Formula & Symmetry & System & Theory & Work function Φ [eV] \\
\hline
Ni3Al4 & C2/m & (001) surface, 13.7 Å film & PBE & 4.39 \\